Relaxed structures from a DFT study of WF6 adsorbed on bare InAs(110)

They can include metastable forms and reference structures, such as a clean host or a free molecule. Learned potentials proposed many of the starting structures, and made any amorphous part.

A slab (As30F6In30W), relaxed in r2SCAN+rVV10 with the first 24 atoms held:
67
Lattice="12.9027 0 0 0 12.1648 0 0 0 30" pbc="T T F"
As 2.15 1.718 5.001
As 6.451 1.719 5
As 10.752 1.718 5.001
As 2.151 7.801 5
As 6.451 7.801 5
As 10.752 7.801 5
In 0 0.429 5.724
In 4.301 0.43 5.723
In 8.601 0.43 5.723
In 0 6.512 5.723
In 4.301 6.512 5.723
In 8.602 6.512 5.723
In 2.15 3.001 7.326
In 6.451 3 7.326
In 10.753 3.001 7.326
In 2.151 9.083 7.326
In 6.451 9.083 7.326
In 10.752 9.083 7.326
As 0 4.536 7.421
As 4.301 4.535 7.42
As 8.602 4.535 7.42
As 0 10.617 7.421
As 4.301 10.618 7.421
As 8.602 10.618 7.421
As 6.451 1.5 9.527
In 4.291 6.116 9.539
In 8.612 6.116 9.54
As 2.137 1.53 9.562
As 10.766 1.53 9.562
In 0 6.084 9.569
As 2.14 7.652 9.573
As 6.451 7.656 9.574
As 10.762 7.652 9.573
In 0 12.118 9.591
In 4.282 12.143 9.574
In 8.621 12.143 9.574
In 6.451 3.084 11.637
As 4.28 4.55 11.637
As 8.621 4.55 11.638
As -0.001 4.54 11.71
As 4.302 10.611 11.735
As 8.601 10.612 11.735
In 2.147 3.007 11.775
In 10.755 3.007 11.775
As 0 10.574 11.751
In 2.167 9.032 11.866
In 10.736 9.033 11.866
In 6.452 9.051 11.86
In -0.001 0.427 13.396
In 4.159 0.418 13.425
In 8.742 0.418 13.426
In 4.361 6.357 13.514
In 8.543 6.359 13.513
In 0 6.487 13.455
As 6.451 1.63 13.856
As 2.101 1.783 14.149
As 10.801 1.783 14.15
As 2.191 7.709 14.168
As 10.713 7.71 14.168
As 6.452 7.775 14.159
F 5.138 4.191 14.797
F 7.766 4.196 14.808
W 6.449 3.449 16.006
F 5.009 2.312 16.297
F 7.887 2.306 16.295
F 6.44 5.251 16.481
F 6.454 3.339 17.86

A slab (As30F6In30W), relaxed in r2SCAN+rVV10 with the first 24 atoms held:
67
Lattice="12.9027 0 0 0 12.1648 0 0 0 30" pbc="T T F"
As 2.15 1.718 5.001
As 6.451 1.719 5
As 10.752 1.718 5.001
As 2.151 7.801 5
As 6.451 7.801 5
As 10.752 7.801 5
In 0 0.429 5.724
In 4.301 0.43 5.723
In 8.601 0.43 5.723
In 0 6.512 5.723
In 4.301 6.512 5.723
In 8.602 6.512 5.723
In 2.15 3.001 7.326
In 6.451 3 7.326
In 10.753 3.001 7.326
In 2.151 9.083 7.326
In 6.451 9.083 7.326
In 10.752 9.083 7.326
As 0 4.536 7.421
As 4.301 4.535 7.42
As 8.602 4.535 7.42
As 0 10.617 7.421
As 4.301 10.618 7.421
As 8.602 10.618 7.421
As 2.152 7.59 9.526
In 4.31 0.008 9.571
In 12.9 0.008 9.552
As 6.462 1.549 9.565
As 10.75 1.548 9.561
As 2.151 1.556 9.56
In 4.329 6.077 9.557
In 8.588 6.057 9.579
In 12.873 6.082 9.561
As 6.458 7.644 9.581
As 10.73 7.628 9.566
In 8.604 12.152 9.576
As 4.315 4.5 11.679
As 8.602 4.477 11.707
As 12.897 4.537 11.701
In 2.183 9.146 11.655
As 8.598 10.623 11.732
As 12.9 10.623 11.674
As 4.306 10.686 11.733
In 2.143 2.984 11.812
In 10.765 2.954 11.827
In 6.432 9.111 11.82
In 10.752 9.095 11.79
In 6.443 2.923 11.854
In 4.516 6.438 13.378
In 8.646 6.459 13.376
In 12.753 6.452 13.448
In 0.047 0.374 13.455
In 8.59 0.42 13.464
In 4.219 0.323 13.676
As 2.187 7.598 13.851
As 10.773 1.673 14.147
As 2.109 1.8 14.137
As 6.427 1.677 14.191
As 6.556 7.797 14.151
As 10.718 7.846 14.158
F 4.057 9.406 14.472
F 1.39 10.449 14.613
F 3.566 11.303 15.63
W 2.637 9.556 15.736
F 1.394 8.351 16.452
F 3.864 8.797 16.873
F 1.86 10.559 17.099

A slab (As30F6In30W), relaxed in r2SCAN+rVV10 with the first 24 atoms held:
67
Lattice="12.9027 0 0 0 12.1648 0 0 0 30" pbc="T T F"
As 2.15 1.718 5.001
As 6.451 1.719 5
As 10.752 1.718 5.001
As 2.151 7.801 5
As 6.451 7.801 5
As 10.752 7.801 5
In 0 0.429 5.724
In 4.301 0.43 5.723
In 8.601 0.43 5.723
In 0 6.512 5.723
In 4.301 6.512 5.723
In 8.602 6.512 5.723
In 2.15 3.001 7.326
In 6.451 3 7.326
In 10.753 3.001 7.326
In 2.151 9.083 7.326
In 6.451 9.083 7.326
In 10.752 9.083 7.326
As 0 4.536 7.421
As 4.301 4.535 7.42
As 8.602 4.535 7.42
As 0 10.617 7.421
As 4.301 10.618 7.421
As 8.602 10.618 7.421
As 6.451 1.505 9.528
In 4.289 6.113 9.54
In 8.612 6.113 9.54
As 2.139 1.529 9.563
As 10.763 1.529 9.563
In -0.001 6.077 9.571
As 2.137 7.648 9.57
As 10.764 7.648 9.571
As 6.451 7.652 9.575
In -0.001 12.123 9.589
In 4.285 12.143 9.574
In 8.617 12.143 9.574
In 6.45 3.078 11.649
As 4.278 4.546 11.637
As 8.622 4.546 11.638
As -0.001 4.532 11.714
As 4.299 10.6 11.729
As 8.602 10.601 11.73
In 2.148 3 11.78
In 10.753 3 11.78
As -0.001 10.584 11.751
In 2.158 9.033 11.858
In 6.45 9.046 11.862
In 10.743 9.033 11.858
In 4.16 0.395 13.431
In 8.739 0.395 13.432
In 12.901 0.428 13.41
In 4.342 6.371 13.496
In 8.559 6.372 13.496
In -0.001 6.484 13.454
As 6.449 1.606 13.848
As 2.11 1.776 14.156
As 10.789 1.776 14.156
As 2.181 7.721 14.165
As 10.719 7.721 14.165
As 6.45 7.757 14.163
F 5.235 4.175 14.769
F 7.661 4.175 14.776
W 6.445 3.386 16.032
F 5.234 2.039 16.471
F 7.649 2.035 16.476
F 5.27 4.327 17.125
F 7.617 4.32 17.133

A slab (As30F6In30W), relaxed in r2SCAN+rVV10 with the first 24 atoms held:
67
Lattice="12.9027 0 0 0 12.1648 0 0 0 30" pbc="T T F"
As 2.15 1.718 5.001
As 6.451 1.719 5
As 10.752 1.718 5.001
As 2.151 7.801 5
As 6.451 7.801 5
As 10.752 7.801 5
In 0 0.429 5.724
In 4.301 0.43 5.723
In 8.601 0.43 5.723
In 0 6.512 5.723
In 4.301 6.512 5.723
In 8.602 6.512 5.723
In 2.15 3.001 7.326
In 6.451 3 7.326
In 10.753 3.001 7.326
In 2.151 9.083 7.326
In 6.451 9.083 7.326
In 10.752 9.083 7.326
As 0 4.536 7.421
As 4.301 4.535 7.42
As 8.602 4.535 7.42
As 0 10.617 7.421
As 4.301 10.618 7.421
As 8.602 10.618 7.421
In 4.3 0.002 9.557
As 10.749 1.548 9.563
As 2.148 1.551 9.563
As 6.451 1.551 9.562
In 0 6.08 9.563
In 4.303 6.078 9.565
In 8.604 6.079 9.564
As 2.152 7.629 9.561
As 6.453 7.63 9.565
As 10.753 7.633 9.564
In 8.599 12.161 9.565
In 12.901 12.162 9.566
As 0.001 4.527 11.7
As 4.303 4.531 11.707
As 8.603 4.539 11.709
As -0.001 10.621 11.712
As 4.298 10.624 11.687
As 8.597 10.62 11.711
In 2.154 2.993 11.806
In 6.456 3 11.801
In 10.751 2.997 11.801
In 2.15 9.09 11.792
In 6.442 9.09 11.798
In 10.749 9.091 11.798
In 0.014 0.428 13.417
In 4.314 0.397 13.43
In 8.604 0.435 13.408
In 4.3 6.507 13.403
In 8.595 6.519 13.403
In 12.876 6.505 13.389
As 2.164 1.717 14.129
As 6.456 1.724 14.122
As 10.76 1.716 14.127
As 2.134 7.78 14.102
As 6.441 7.807 14.128
As 10.744 7.809 14.126
F 4.444 10.889 15.329
F 2.031 10.636 16.206
F 3.829 8.829 16.799
W 3.678 10.646 17.031
F 3.585 0.316 17.189
F 5.363 10.696 17.764
F 2.894 10.419 18.671
